{"compound": "monoclinic HfO2", "system": "F-H pair (F_i–H_i), net spin 0 μB at charge 0 and 1 μB at charge -1", "method": "DFT-r2SCAN", "remark": "one charge is never the lowest (negative U); one charge would lose its carrier to a band; the host also self-traps holes; such energies were too low in their lab check", "vertical emission energy if radiative (hole capture at charge -1) [eV]": 4.00}
{"compound": "beta-Si3N4", "space_group": "P63/m", "system": "Si-site As (As_Si), net spin 1 μB at charge 0 and 0 μB at charge -1, in a metastable form at charge 0", "method": "DFT-r2SCAN", "remark": "it has rearranged away from the named sites; one charge is never the lowest (negative U); such energies were too low in their lab check", "vertical emission energy if radiative (electron capture at charge 0) [eV]": 2.93, "vertical photoionization energy (electron release from charge -1) [eV]": 4.58, "vertical emission energy if radiative (hole capture at charge -1) [eV]": 0.41, "vertical photoionization energy (hole release from charge 0) [eV]": 2.06}
{"compound": "wurtzite GaN", "space_group": "P63mc", "system": "Si-vacancy pair (Si_Ga–V_N), net spin 1 μB at charge +3 and 0 μB at charge +2, in a metastable form at charge +3", "method": "DD-r²SCAN", "remark": "one charge is never the lowest (negative U); the pair isn't bound at some charges; such values missed their lab check", "vertical emission energy if radiative (electron capture at charge +3) [eV]": 2.36, "vertical photoionization energy (hole release from charge +3) [eV]": 1.33}
{"compound": "diamond cubic Si", "space_group": "Fd-3m", "system": "Pt-Zn pair (Pt_Si–Zn_Si), net spin 0 μB at charge 0 and 1 μB at charge -1", "method": "HISS", "remark": "such values missed their lab check", "vertical emission energy if radiative (electron capture at charge 0) [eV]": 0.20, "vertical photoionization energy (electron release from charge -1) [eV]": 0.54, "vertical emission energy if radiative (hole capture at charge -1) [eV]": 0.88, "vertical photoionization energy (hole release from charge 0) [eV]": 1.22}
{"compound": "α-quartz SiO2", "space_group": "P3221", "system": "As on O's site, net spin 0 μB at charge +3 and 1 μB at charge +2", "method": "DFT-HSE06", "remark": "it has rearranged away from the named sites; an unsure charge correction; a lower state was found; such energies were too low in their lab check", "vertical emission energy if radiative (electron capture at charge +3) [eV]": 4.47, "vertical photoionization energy (hole release from charge +3) [eV]": 3.35}
{"compound": "4H-SiC", "system": "N-H pair (N_C–H_i), on the quasi-cubic site of C, net spin 1 μB at charge +1 and 0 μB at charge 0", "method": "DFT-HSE06", "remark": "one charge is never the lowest (negative U); such energies were too low in their lab check", "vertical emission energy if radiative (electron capture at charge +1) [eV]": 1.79, "vertical photoionization energy (hole release from charge +1) [eV]": 1.35}
{"compound": "α-Al2O3", "space_group": "R-3c", "system": "O-site Se (Se_O), net spin 1 μB at charge +3 and 0 μB at charge +2, in a metastable form at charge +3", "method": "DD-r²SCAN", "remark": "one charge is never the lowest (negative U); such values missed their lab check", "vertical emission energy if radiative (electron capture at charge +3) [eV]": 6.29, "vertical photoionization energy (electron release from charge +2) [eV]": 9.43, "vertical emission energy if radiative (hole capture at charge +2) [eV]": 0.72, "vertical photoionization energy (hole release from charge +3) [eV]": 3.86}
{"compound": "monoclinic ZrO2", "system": "Zr-site Cr (Cr_Zr), net spin 3 μB at charge -1 and 4 μB at charge -2", "method": "DD-r²SCAN", "remark": "the host also self-traps holes; such values missed their lab check", "vertical emission energy if radiative (hole capture at charge -2) [eV]": 2.65}